{"formula": "BaZn2Ge2", "sg": "I4/mmm, no. 139", "xc": "r²SCAN", "mean Bader charge (Ba) [e]": 1.24, "mean Bader charge (Zn) [e]": 0.13, "mean Bader charge (Ge) [e]": -0.75}
{"formula": "Y2SnS4", "sg": "Fd-3m, no. 227", "xc": "r2SCAN+rVV10", "mean Bader charge (Y) [e]": 2.03, "mean Bader charge (Sn) [e]": 1.14, "mean Bader charge (S) [e]": -1.30}
{"formula": "tetragonal TiH2", "xc": "r²SCAN", "mean Bader charge (Ti) [e]": 1.49, "mean Bader charge (H) [e]": -0.74}
{"formula": "La8Al2Sn", "sg": "Immm, no. 71", "xc": "r²SCAN", "mean Bader charge (La) [e]": 0.64, "mean Bader charge (Al) [e]": -1.64, "mean Bader charge (Sn) [e]": -1.88}
{"formula": "AgAuSb", "sg": "F-43m", "xc": "r²SCAN", "mean Bader charge (Ag) [e]": 0.18, "mean Bader charge (Au) [e]": -0.57, "mean Bader charge (Sb) [e]": 0.40}
{"formula": "LaMn2As2", "sg": "I4/mmm", "xc": "r²SCAN", "mean Bader charge (La) [e]": 1.50, "mean Bader charge (Mn) [e]": 0.68, "mean Bader charge (As) [e]": -1.43}
{"formula": "C6H5NO5S", "sg": "P-1", "xc": "r2SCAN+rVV10", "mean Bader charge (C) [e]": 0.46, "mean Bader charge (H) [e]": 0.34, "mean Bader charge (O) [e]": -1.33, "mean Bader charge (N) [e]": -1.34, "mean Bader charge (S) [e]": 3.52}
{"formula": "Y2Ir2Ga", "sg": "C2/c", "xc": "r²SCAN", "mean Bader charge (Y) [e]": 1.69, "mean Bader charge (Ir) [e]": -1.69, "mean Bader charge (Ga) [e]": -0.01}
{"formula": "Pt2SbS4", "sg": "I41/a, no. 88", "xc": "r²SCAN", "mean Bader charge (Pt) [e]": 0.33, "mean Bader charge (Sb) [e]": 1.31, "mean Bader charge (S) [e]": -0.49}
{"formula": "LiAgRhCl6", "sg": "P-31c, no. 163", "xc": "r²SCAN", "mean Bader charge (Li) [e]": 0.91, "mean Bader charge (Ag) [e]": 0.78, "mean Bader charge (Rh) [e]": 1.11, "mean Bader charge (Cl) [e]": -0.47}
{"formula": "β-ZnP2O6", "xc": "r²SCAN", "mean Bader charge (Zn) [e]": 1.48, "mean Bader charge (P) [e]": 3.89, "mean Bader charge (O) [e]": -1.54}
{"formula": "ZnC4N6", "sg": "Pnma", "xc": "r2SCAN+rVV10", "mean Bader charge (Zn) [e]": 1.38, "mean Bader charge (C) [e]": 1.86, "mean Bader charge (N) [e]": -1.47}
{"formula": "BaIn2ThTe4", "sg": "P2/m, no. 10", "xc": "r2SCAN+rVV10", "mean Bader charge (Ba) [e]": 1.37, "mean Bader charge (In) [e]": 0.54, "mean Bader charge (Th) [e]": 1.99, "mean Bader charge (Te) [e]": -1.11}
{"formula": "Rh2MnSi", "sg": "Fm-3m, no. 225", "xc": "r²SCAN", "mean Bader charge (Rh) [e]": -0.72, "mean Bader charge (Mn) [e]": 0.89, "mean Bader charge (Si) [e]": 0.54}
{"formula": "Ba2NiTaO6", "sg": "Fm-3m, no. 225", "xc": "r2SCAN+U", "mean Bader charge (Ba) [e]": 1.59, "mean Bader charge (Ni) [e]": 1.45, "mean Bader charge (Ta) [e]": 2.90, "mean Bader charge (O) [e]": -1.26}
{"formula": "GeTeCl2", "sg": "Pnna, no. 52", "xc": "r2SCAN+rVV10", "mean Bader charge (Ge) [e]": 1.15, "mean Bader charge (Te) [e]": -0.10, "mean Bader charge (Cl) [e]": -0.52}
{"formula": "Ti2Co3In", "sg": "P4/mmm, no. 123", "xc": "r²SCAN", "mean Bader charge (Ti) [e]": 1.35, "mean Bader charge (Co) [e]": -0.94, "mean Bader charge (In) [e]": 0.12}
{"formula": "K3SnBr6", "sg": "R-3, no. 148", "xc": "r2SCAN+rVV10", "mean Bader charge (K) [e]": 0.85, "mean Bader charge (Sn) [e]": 1.50, "mean Bader charge (Br) [e]": -0.68}
{"formula": "Ba8PtN2", "sg": "C2/c, no. 15", "xc": "r2SCAN+rVV10", "mean Bader charge (Ba) [e]": 0.71, "mean Bader charge (Pt) [e]": -1.73, "mean Bader charge (N) [e]": -1.86}
{"formula": "FeNi3", "sg": "Pnma, no. 62", "xc": "r²SCAN", "mean Bader charge (Fe) [e]": 0.42, "mean Bader charge (Ni) [e]": -0.14}
{"formula": "CsGeBr2F", "sg": "Cm", "xc": "r2SCAN+rVV10", "mean Bader charge (Cs) [e]": 0.87, "mean Bader charge (Ge) [e]": 1.20, "mean Bader charge (Br) [e]": -0.65, "mean Bader charge (F) [e]": -0.77}
{"formula": "C18H16FNO", "sg": "P21", "xc": "r2SCAN+rVV10", "mean Bader charge (C) [e]": 0.06, "mean Bader charge (H) [e]": 0.06, "mean Bader charge (O) [e]": -0.74, "mean Bader charge (N) [e]": -0.57, "mean Bader charge (F) [e]": -0.70}
{"formula": "YMgCu2Ga2", "sg": "P-3m1, no. 164", "xc": "r²SCAN", "mean Bader charge (Y) [e]": 1.69, "mean Bader charge (Mg) [e]": 1.59, "mean Bader charge (Cu) [e]": -0.88, "mean Bader charge (Ga) [e]": -0.76}
{"formula": "BaAl2Sb2O7", "sg": "R32, no. 155", "xc": "r²SCAN", "mean Bader charge (Ba) [e]": 1.71, "mean Bader charge (Al) [e]": 2.56, "mean Bader charge (Sb) [e]": 1.87, "mean Bader charge (O) [e]": -1.51}